Formula	Symmetry	Theory	Mean atomic volume [A^3/atom]
Pd4AgGa	Cmmm	r²SCAN	15.1